When scheelite-type PWO is calculated with revTPSS, the formation enthalpy is -1.85 eV per atom. When it is measured, the formation enthalpy is -1122 kJ/mol (298 K).
When Ni$_{31}$Si$_{12}$ in P321, trigonal is calculated with r²SCAN+D3, the formation enthalpy is -0.50 eV per atom. In experiments on it, the formation enthalpy is -1850 kJ/mol.